Computed values

| crystal | space group | system | functional | remark | computed bandgap energy [eV] |
|---|---|---|---|---|---|
| SrNiF6 | R-3 | - | HSE06 | - | 4.39 |
| Ir2NiCuAl4 | Amm2, #38 | - | LDA | - | 0.00 |
| In2Ga3P4Sb | R3m, #160 | uniaxial strain ∥ [11-20]: -4.5%, transverse dimensions constant | PBEsol | - | 0.00 |
| GaSc2N3 | Cmcm | - | r2SCAN | - | 1.50 |
| C6H2Br2N2O | P212121, #19 | under 4 GPa | OFR2 | - | 1.82 |
| Cm3CdO4 | R-3m, #166 | - | PBEsol | doubtful | 0.00 |
| Ru5Al3 | Cmmm | - | PBEsol+DMFT | - | 0.00 |
| Au5AgSb | P4/mmm, #123 | (100)-plane biaxial strain: -3% | HSE06 | - | 0.00 |
| BaSrLaTaO6 | Cm | - | HSE06 | - | 5.19 |
| RuNi2Cu2Al5 | P4mm | - | vdW-DF-cx | - | 0.00 |
| HSF | P212121, #19 | - | HSE12 | - | 3.95 |
| Nb3ZnIn2 | P4/mmm, #123 | under 3 GPa | r2SCAN | - | 0.00 |